Calculated properties

trigonal BeF2 (10-11)/tetragonal CoF2 (100) junction by r2SCAN+rVV10 with HSE06 band edges => valence band lineup (BeF2 measured from CoF2) -3.15 eV, conduction band lineup (BeF2 measured from CoF2) 2.95 eV
hexagonal Na3Sb (0001)/rhombohedral RbLaO2 (10-14) junction by r2SCAN+rVV10 with HSE06 band edges => valence band lineup (Na3Sb measured from RbLaO2) 2.26 eV, conduction band lineup (Na3Sb measured from RbLaO2) -1.59 eV
cubic LiF (100)/tetragonal Cu2CdGeSe4 (001) junction by r2SCAN+rVV10 with HSE06 band edges => valence band lineup (LiF measured from Cu2CdGeSe4) -4.63 eV, conduction band lineup (LiF measured from Cu2CdGeSe4) 6.39 eV
tetragonal CuGaS2 (110)/tetragonal CuAlS2 (110) junction by r2SCAN+rVV10 with HSE06 band edges => valence band lineup (CuGaS2 measured from CuAlS2) 0.313 eV, conduction band lineup (CuGaS2 measured from CuAlS2) -0.639 eV
trigonal MgCl2 (0001)/orthorhombic CuSbS2 (001) junction, fit 2 by r2SCAN+rVV10 with HSE06 band edges => valence band lineup (MgCl2 measured from CuSbS2) -3.10 eV, conduction band lineup (MgCl2 measured from CuSbS2) 2.26 eV
trigonal MgCl2 (0001)/cubic CdTe (111)B junction, fit 2 by r2SCAN+rVV10 with HSE06 band edges => valence band lineup (MgCl2 measured from CdTe) -4.17 eV, conduction band lineup (MgCl2 measured from CdTe) 1.54 eV
hexagonal GaN (11-20)/hexagonal K3P (10-10) junction by r2SCAN+rVV10 with HSE06 band edges => valence band lineup (GaN measured from K3P) -1.91 eV, conduction band lineup (GaN measured from K3P) 0.413 eV
Fm-3m NaCl(100) on Cmc21 Cs2S3(010) by r2SCAN+rVV10 with HSE06 band edges => valence band lineup (NaCl measured from Cs2S3) -3.37 eV, conduction band lineup (NaCl measured from Cs2S3) 0.900 eV
P-3m1 La2O2S(0001) on P-3m1 Ge2As2Te5(0001), fit 2 by r2SCAN+rVV10 with HSE06 band edges => valence band lineup (La2O2S measured from Ge2As2Te5) -1.02 eV, conduction band lineup (La2O2S measured from Ge2As2Te5) 2.61 eV
Fm-3m LiCl(100) on R-3m RbLaSe2(11-20) by r2SCAN+rVV10 with HSE06 band edges => valence band lineup (LiCl measured from RbLaSe2) -2.65 eV, conduction band lineup (LiCl measured from RbLaSe2) 2.37 eV
cubic SrCl2 (111)/monoclinic Te2O5 (10-1) junction by r2SCAN+rVV10 with HSE06 band edges => valence band lineup (SrCl2 measured from Te2O5) 0.495 eV, conduction band lineup (SrCl2 measured from Te2O5) 3.81 eV
rhombohedral YOF (0001)/tetragonal Ca4P2O (001) junction by r2SCAN+rVV10 with HSE06 band edges => valence band lineup (YOF measured from Ca4P2O) -4.01 eV, conduction band lineup (YOF measured from Ca4P2O) 0.613 eV
Pm-3m BaSnO3(100) on Pm-3m UO3(100) by r2SCAN+rVV10 with HSE06 band edges => valence band lineup (BaSnO3 measured from UO3) -1.04 eV, conduction band lineup (BaSnO3 measured from UO3) -0.790 eV
tetragonal Pb2ZrTiO6 (110) [perovskite (100)]/monoclinic Ca3WO6 (001) junction by r2SCAN+rVV10 with HSE06 band edges => valence band lineup (Pb2ZrTiO6 measured from Ca3WO6) 1.27 eV
P63mc InN(11-20) on I41/amd TaBO4(100) by r2SCAN+rVV10 with HSE06 band edges => valence band lineup (InN measured from TaBO4) 2.24 eV, conduction band lineup (InN measured from TaBO4) -2.37 eV
hexagonal ZnO (11-20)/hexagonal GaN (11-20) junction, fit 2 by r2SCAN+rVV10 with HSE06 band edges => valence band lineup (ZnO measured from GaN) -0.722 eV, conduction band lineup (ZnO measured from GaN) -1.40 eV [experiment: the interface of GaN with ZnO: valence band offset = 0.8 eV (GaN's edge is the higher, film, ZnO grown by plasma-enhanced MBE, XPS/UPS); the interface of ZnO with GaN: conduction band offset = 0.53 eV (in size, (0001) face, sputtered polycrystalline ZnO on GaN(0001), type II, photoemission)]
rhombohedral GaF3 (0001)/rhombohedral TeO3 (0001) junction, fit 3 by r2SCAN+rVV10 with HSE06 band edges => valence band lineup (GaF3 measured from TeO3) -1.95 eV, conduction band lineup (GaF3 measured from TeO3) 2.67 eV
cubic LiCl (100)/trigonal HfS2 (0001) junction by r2SCAN+rVV10 with HSE06 band edges => valence band lineup (LiCl measured from HfS2) -1.10 eV, conduction band lineup (LiCl measured from HfS2) 4.94 eV
cubic LiI (100)/tetragonal ZnIn2Se4 (001) junction, fit 2 by r2SCAN+rVV10 with HSE06 band edges => valence band lineup (LiI measured from ZnIn2Se4) -0.866 eV, conduction band lineup (LiI measured from ZnIn2Se4) 2.28 eV
P4/nmm PbClF(001) on Pm-3m SrZrO3(100), fit 3 by r2SCAN+rVV10 with HSE06 band edges => valence band lineup (PbClF measured from SrZrO3) -1.24 eV, conduction band lineup (PbClF measured from SrZrO3) -1.80 eV
cubic SnTe (100)/orthorhombic Ba2ZnSb2 (010) junction by r2SCAN+rVV10 with HSE06 band edges => valence band lineup (SnTe measured from Ba2ZnSb2) 0.364 eV, conduction band lineup (SnTe measured from Ba2ZnSb2) 0.00396 eV
orthorhombic SrHfO3 (010)/tetragonal LaSF (001) junction by r2SCAN+rVV10 with HSE06 band edges => valence band lineup (SrHfO3 measured from LaSF) -1.29 eV, conduction band lineup (SrHfO3 measured from LaSF) 2.10 eV
orthorhombic GeSe (100)/trigonal SrMg2As2 (0001) junction by r2SCAN+rVV10 with HSE06 band edges => valence band lineup (GeSe measured from SrMg2As2) 0.00187 eV, conduction band lineup (GeSe measured from SrMg2As2) -0.524 eV
cubic ZnSe (110)/orthorhombic LaGaO3 (001) junction, fit 2 by r2SCAN+rVV10 with HSE06 band edges => valence band lineup (ZnSe measured from LaGaO3) 2.47 eV, conduction band lineup (ZnSe measured from LaGaO3) -0.695 eV
hexagonal CdS (11-20)/trigonal CaMg2N2 (10-11) junction by r2SCAN+rVV10 with HSE06 band edges => valence band lineup (CdS measured from CaMg2N2) -0.886 eV, conduction band lineup (CdS measured from CaMg2N2) -2.00 eV
Fm-3m AgCl(100) on F-43m BeTe(110) by r2SCAN+rVV10 with HSE06 band edges => valence band lineup (AgCl measured from BeTe) -2.19 eV, conduction band lineup (AgCl measured from BeTe) -2.21 eV
cubic GaSb (110)/rhombohedral LaAlO3 (11-20) junction by r2SCAN+rVV10 with HSE06 band edges => valence band lineup (GaSb measured from LaAlO3) 3.86 eV, conduction band lineup (GaSb measured from LaAlO3) -0.767 eV
Fm-3m AgCl(100) on P41212 TeO2(100) by r2SCAN+rVV10 with HSE06 band edges => valence band lineup (AgCl measured from TeO2) 1.07 eV, conduction band lineup (AgCl measured from TeO2) -0.698 eV
cubic Tm2O3 (110)/cubic LaAlO3 (110) junction by r2SCAN+rVV10 with HSE06 band edges (remark: 4f levels left out) => valence band lineup (Tm2O3 measured from LaAlO3) 0.213 eV, conduction band lineup (Tm2O3 measured from LaAlO3) 0.989 eV
orthorhombic PbO (100)/rhombohedral MgB9N (0001) junction by r2SCAN+rVV10 with HSE06 band edges => valence band lineup (PbO measured from MgB9N) -1.25 eV, conduction band lineup (PbO measured from MgB9N) -0.700 eV
cubic RbCaF3 (100)/cubic NaF (100) junction by r2SCAN+rVV10 with HSE06 band edges => valence band lineup (RbCaF3 measured from NaF) -0.180 eV, conduction band lineup (RbCaF3 measured from NaF) -0.299 eV
orthorhombic GeSe (001)/rhombohedral GeSb2Te4 (0001) junction by r2SCAN+rVV10 with HSE06 band edges => valence band lineup (GeSe measured from GeSb2Te4) -0.141 eV, conduction band lineup (GeSe measured from GeSb2Te4) 0.963 eV